Simulation summary

BaSrAu2 in P4/mmm
functional: r2SCAN
closest Sr–Au contact distance: 3.30 angstrom
closest Ba–Au contact distance: 3.46 angstrom

Y3Pt4Ge4 in #71
functional: r2SCAN
closest Pt–Ge contact distance: 2.52 angstrom
closest Y–Ge contact distance: 2.98 angstrom

YNi2Cu4 in #139
functional: r2SCAN
shortest Ni–Ni bond length: 2.40 angstrom
shortest Cu–Cu bond length: 2.41 angstrom
closest Y–Cu contact distance: 2.69 angstrom

FrH2Cl3 in #15
functional: r2SCAN+rVV10
closest H–Cl contact distance: 1.38 angstrom
closest Fr–Cl contact distance: 3.51 angstrom

Sc4CSe3 in #65
functional: r2SCAN
closest Sc–C contact distance: 2.31 angstrom
closest Sc–Se contact distance: 2.66 angstrom

AuAlSn in #129
functional: r2SCAN
closest Au–Al contact distance: 2.61 angstrom
closest Au–Sn contact distance: 2.92 angstrom

FePd4Zn3 in P4/mmm
functional: r2SCAN
closest Pd–Zn contact distance: 2.64 angstrom
closest Fe–Pd contact distance: 2.66 angstrom

Nb5Mo4Fe in #123
functional: r2SCAN
closest Nb–Fe contact distance: 2.73 angstrom
closest Nb–Mo contact distance: 2.76 angstrom